formula & symmetry & functional & E$_{vac}$ − E$_F$ [eV] \\
\hline
Be$_3$Au$_2$(0 0 1) & Cmcm, no. 63 & r²SCAN & 5.02 \\